ordered Mg₀.₄Zn₀.₆Te [Cm, monoclinic], Ag substitutional on Zn (Ag_Zn) (site 3 of 3), 1 in 9 by DFT (PBEsol) → lattice constant a 7.586 Å, lattice constant b 4.379 Å, c lattice constant 18.29 Å, mean dopant-site bond length (CN = 4) 2.729 Å, atomic volume change ΔΩ/Ω0 0.440 %
B₂CS, ultrathin sheet by DFT (PBE) → lattice constant a 2.862 Å, mean nearest-neighbour distance 1.708 Å, thickness between the outermost atoms 2.703 Å, average distance from S to its 3 nearest neighbors 1.891 Å
GeSi2 [P1], Ga substituting for Si (site 4 of 8), 1 in 16 by DFT (PBE) → lattice constant a 3.934 Å, lattice constant b 6.801 Å, c lattice constant 10.46 Å, mean dopant-site bond length (CN = 4) 2.428 Å, atomic volume change ΔΩ/Ω0 0.715 %
ThRhSi₃ [I4mm, tetragonal] by DFT (r2SCAN) → lattice constant a 4.263 Å, c lattice constant 9.662 Å
ordered Sc₀.₆In₀.₄N [C2/m, monoclinic] by DFT (PBE) → lattice constant a 10.28 Å, lattice constant b 4.592 Å, c lattice constant 7.244 Å, interaxial angle β in the conventional cell 134.8 °
ordered Sn₀.₅Ge₀.₅S₀.₅Te₀.₅ [R3m, rhombohedral], Sb substitutional on Sn (Sb_Sn), 1 in 7 by DFT (PBE) → lattice constant a 4.185 Å, c lattice constant 21.27 Å, mean dopant-site bond length (CN = 3) 2.668 Å, atomic volume change ΔΩ/Ω0 -0.243 %
Ti₃NbC₂ [Imm2, orthorhombic], Ta substitutional on Ti (Ta_Ti) (site 2 of 3), 16.7% Ta by DFT (r2SCAN) → lattice constant a 6.135 Å, lattice constant b 6.175 Å, c lattice constant 8.559 Å, mean dopant-site bond length (CN = 3) 2.144 Å, atomic volume change ΔΩ/Ω0 0.073 %
In2AlP2Sb [I4mm] by DFT (PBE) → lattice constant a 3.708 Å, c lattice constant 20.67 Å, calculated density 5.147 g cm⁻³, mean nearest-neighbour distance 2.623 Å, minimum distance between any two atoms 2.538 Å